HSE06 + spin-orbit coupling gives mobile electrons in Ag(XeF2)2(PF6) in I4/mcm a Seebeck coefficient at 600 K and a carrier concentration of 1e+18 cm⁻³ of -684 μV K⁻¹, a Seebeck coefficient at 600 K and a carrier concentration of 1e+19 cm⁻³ of -486 μV K⁻¹, a Seebeck coefficient at 600 K and a carrier concentration of 1e+20 cm⁻³ of -293 μV K⁻¹ and a Seebeck coefficient at 600 K and a carrier concentration of 1e+21 cm⁻³ of -125 μV K⁻¹. r2SCAN + spin-orbit coupling gives electrons in Cd4BeTe5 in I-4 a Seebeck coefficient at 600 K and a carrier concentration of 1e+18 cm⁻³ of -315 μV K⁻¹, a Seebeck coefficient at 600 K and a carrier concentration of 1e+19 cm⁻³ of -140 μV K⁻¹ and a Seebeck coefficient at 600 K and a carrier concentration of 1e+20 cm⁻³ of -47 μV K⁻¹. r2SCAN + spin-orbit coupling predicts that holes in Cd2SeS in P3m1 has a Seebeck coefficient at 600 K and a carrier concentration of 1e+18 cm⁻³ of 594 μV K⁻¹, a Seebeck coefficient at 600 K and a carrier concentration of 1e+19 cm⁻³ of 398 μV K⁻¹, a Seebeck coefficient at 600 K and a carrier concentration of 1e+20 cm⁻³ of 222 μV K⁻¹ and a Seebeck coefficient at 600 K and a carrier concentration of 1e+21 cm⁻³ of 93 μV K⁻¹. r2SCAN + spin-orbit coupling gives mobile electrons in silver hexafluorogermanate (Ag2GeF6) in P21/c a Seebeck coefficient at 600 K and a carrier concentration of 1e+18 cm⁻³ of -492 μV K⁻¹, a Seebeck coefficient at 600 K and a carrier concentration of 1e+19 cm⁻³ of -297 μV K⁻¹ and a Seebeck coefficient at 600 K and a carrier concentration of 1e+20 cm⁻³ of -123 μV K⁻¹. HSE06 + spin-orbit coupling predicts that mobile electrons in silver monofluorophosphate (Ag2PO3F) in C2/c has a Seebeck coefficient at 600 K and a carrier concentration of 1e+18 cm⁻³ of -490 μV K⁻¹, a Seebeck coefficient at 600 K and a carrier concentration of 1e+19 cm⁻³ of -294 μV K⁻¹ and a Seebeck coefficient at 600 K and a carrier concentration of 1e+20 cm⁻³ of -119 μV K⁻¹. HSE06 + spin-orbit coupling gives hole carriers in LaWBO6 in P21 a Seebeck coefficient at 600 K and a carrier concentration of 1e+18 cm⁻³ of 818 μV K⁻¹, a Seebeck coefficient at 600 K and a carrier concentration of 1e+19 cm⁻³ of 620 μV K⁻¹, a Seebeck coefficient at 600 K and a carrier concentration of 1e+20 cm⁻³ of 422 μV K⁻¹ and a Seebeck coefficient at 600 K and a carrier concentration of 1e+21 cm⁻³ of 229 μV K⁻¹. r2SCAN + spin-orbit coupling predicts that hole carriers in H-type lanthanum disilicate (remark: The holes are so heavy that they may hop rather than move in bands, which the calculation assumes) has a Seebeck coefficient at 600 K and a carrier concentration of 1e+18 cm⁻³ of 755 μV K⁻¹, a Seebeck coefficient at 600 K and a carrier concentration of 1e+19 cm⁻³ of 556 μV K⁻¹, a Seebeck coefficient at 600 K and a carrier concentration of 1e+20 cm⁻³ of 358 μV K⁻¹ and a Seebeck coefficient at 600 K and a carrier concentration of 1e+21 cm⁻³ of 158 μV K⁻¹. r2SCAN + spin-orbit coupling predicts that hole carriers in ordered GeTe0.5Se0.5 in Pm (remark: The undoped crystal's own electrons and holes change the coefficient by 10 μV/K or more up to 10¹⁸ per cm³ at 300 K, up to 10¹⁹ at 600 K and up to 10²⁰ at 900 K, and the second set's often at heavier doping and lower temperature too. Those values hang on the gap, and on giving electrons and holes the same relaxation time. r2SCAN usually makes a gap too narrow. HSE06 gives these bands a gap of 0.11 eV) has a Seebeck coefficient at 600 K and a carrier concentration of 1e+18 cm⁻³ of 56 μV K⁻¹, a Seebeck coefficient at 600 K and a carrier concentration of 1e+19 cm⁻³ of 157 μV K⁻¹, a Seebeck coefficient at 600 K and a carrier concentration of 1e+20 cm⁻³ of 173 μV K⁻¹ and a Seebeck coefficient at 600 K and a carrier concentration of 1e+21 cm⁻³ of 69 μV K⁻¹. r2SCAN + spin-orbit coupling predicts that mobile electrons in Mg4P6N12Te in I-43m has a Seebeck coefficient at 600 K and a carrier concentration of 1e+18 cm⁻³ of -557 μV K⁻¹, a Seebeck coefficient at 600 K and a carrier concentration of 1e+19 cm⁻³ of -364 μV K⁻¹, a Seebeck coefficient at 600 K and a carrier concentration of 1e+20 cm⁻³ of -197 μV K⁻¹ and a Seebeck coefficient at 600 K and a carrier concentration of 1e+21 cm⁻³ of -87 μV K⁻¹. r2SCAN + spin-orbit coupling gives hole carriers in YAg3P2S8 in C2/c a Seebeck coefficient at 600 K and a carrier concentration of 1e+18 cm⁻³ of 744 μV K⁻¹, a Seebeck coefficient at 600 K and a carrier concentration of 1e+19 cm⁻³ of 546 μV K⁻¹, a Seebeck coefficient at 600 K and a carrier concentration of 1e+20 cm⁻³ of 348 μV K⁻¹ and a Seebeck coefficient at 600 K and a carrier concentration of 1e+21 cm⁻³ of 153 μV K⁻¹. r2SCAN + spin-orbit coupling gives holes in CdS in R3m a Seebeck coefficient at 600 K and a carrier concentration of 1e+18 cm⁻³ of 677 μV K⁻¹, a Seebeck coefficient at 600 K and a carrier concentration of 1e+19 cm⁻³ of 479 μV K⁻¹, a Seebeck coefficient at 600 K and a carrier concentration of 1e+20 cm⁻³ of 285 μV K⁻¹ and a Seebeck coefficient at 600 K and a carrier concentration of 1e+21 cm⁻³ of 118 μV K⁻¹. r2SCAN + spin-orbit coupling gives electrons in Sr2MgH6 in P-3m1 a Seebeck coefficient at 600 K and a carrier concentration of 1e+18 cm⁻³ of -642 μV K⁻¹, a Seebeck coefficient at 600 K and a carrier concentration of 1e+19 cm⁻³ of -444 μV K⁻¹, a Seebeck coefficient at 600 K and a carrier concentration of 1e+20 cm⁻³ of -252 μV K⁻¹ and a Seebeck coefficient at 600 K and a carrier concentration of 1e+21 cm⁻³ of -91 μV K⁻¹. HSE06 + spin-orbit coupling predicts that hole carriers in boron suboxide (B6O) in R-3m has a Seebeck coefficient at 600 K and a carrier concentration of 1e+18 cm⁻³ of 618 μV K⁻¹, a Seebeck coefficient at 600 K and a carrier concentration of 1e+19 cm⁻³ of 421 μV K⁻¹, a Seebeck coefficient at 600 K and a carrier concentration of 1e+20 cm⁻³ of 235 μV K⁻¹ and a Seebeck coefficient at 600 K and a carrier concentration of 1e+21 cm⁻³ of 97 μV K⁻¹. HSE06 + spin-orbit coupling predicts that mobile electrons in arsenopyrite-type RuAsS has a Seebeck coefficient at 600 K and a carrier concentration of 1e+18 cm⁻³ of -684 μV K⁻¹, a Seebeck coefficient at 600 K and a carrier concentration of 1e+19 cm⁻³ of -486 μV K⁻¹, a Seebeck coefficient at 600 K and a carrier concentration of 1e+20 cm⁻³ of -294 μV K⁻¹ and a Seebeck coefficient at 600 K and a carrier concentration of 1e+21 cm⁻³ of -144 μV K⁻¹. HSE06 + spin-orbit coupling predicts that mobile electrons in C4H7N8NaO3 in P-1 has a Seebeck coefficient at 600 K and a carrier concentration of 1e+18 cm⁻³ of -730 μV K⁻¹, a Seebeck coefficient at 600 K and a carrier concentration of 1e+19 cm⁻³ of -531 μV K⁻¹, a Seebeck coefficient at 600 K and a carrier concentration of 1e+20 cm⁻³ of -333 μV K⁻¹ and a Seebeck coefficient at 600 K and a carrier concentration of 1e+21 cm⁻³ of -138 μV K⁻¹. HSE06 + spin-orbit coupling gives mobile electrons in barium selenate (BaSeO4) in Pnma a Seebeck coefficient at 600 K and a carrier concentration of 1e+18 cm⁻³ of -499 μV K⁻¹, a Seebeck coefficient at 600 K and a carrier concentration of 1e+19 cm⁻³ of -304 μV K⁻¹ and a Seebeck coefficient at 600 K and a carrier concentration of 1e+20 cm⁻³ of -129 μV K⁻¹.